Calculated properties

Cu2Si in P-62m by PBEsol (remark: without LO-TO splitting) => highest Γ-point phonon frequency 337 1/cm
NiSe2 in P-3m1 by mBEEF => calculated bandgap energy 0.00 eV
Y2Pd2CdHgGe4 in C222 by HSE06 => calculated bandgap energy 0.00 eV
IrRh2Zn in I-4m2 by HSE06 => calculated bandgap energy 0.00 eV
FeCoSn3Si in C2 by PET-OMat-S (machine-learned potential) => E_f 0.04 eV per atom
KLa2NbO6 in C2/m by MACE-MPA-0 (machine-learned potential) => lowest q = 0 optical phonon frequency ν_opt (minus sign if imaginary) 86.77 1/cm
CaO2 in Immm by PET-MAD-S 1.6 (machine-learned potential) => mean phonon thermal conductivity κ_ph at a temperature of 300 K 12.03 W/m·K, directionally averaged lattice thermal conductivity at 300 K without isotope scattering 12.15 W/m·K
ZnCdAl2Ga2O8 in C2/m by HISS => isotropic aggregate V_S 4.079 km/s, Debye temperature Θ_D from the average sound velocity 625.0 K
TiIr2Ga in P4/mmm by PET-OMat-S (machine-learned potential) => atomic volume 14.7 A^3/atom
AuCu2Sn in Amm2 by PBEsol (remark: without LO-TO splitting) => highest Γ-point phonon frequency 201 1/cm
RbNa4AuP2 in R-3m by PET-MAD-S 1.6+D3(BJ) (machine-learned potential) => atomic volume 24.7 A^3/atom
NaLiZrF6 in P312 by PBEsol (remark: doubtful) => conduction-band effective mass 5.74 m0
Tl2PdCl3Br in Amm2 by PBEsol => bulk modulus K 17 GPa
LiH2I in Pmmn by HSE06+D3 => lowest q = 0 optical phonon frequency ν_opt (minus sign if imaginary) -173.6 1/cm
LuScAu2O6 in P2/m by r2SCAN => conduction-band effective mass 3.27 m0
MoAl3 in P6_3/mmc, constrained to the TiAl3 lattice by vdW-DF3-opt2 => electronic DOS in a window of about ±0.2 eV centered on the Fermi energy 0.806 states/eV per atom